| Crystal | Symmetry | Functional | Energy of formation [eV per atom] |
|---|---|---|---|
| cubic TiTl3F6 | No. 225 | DFT-PBE | -2.37 |
| rhombohedral Hf2CO | No. 166 | MACE-MPA-0 (machine-learned potential) | -1.88 |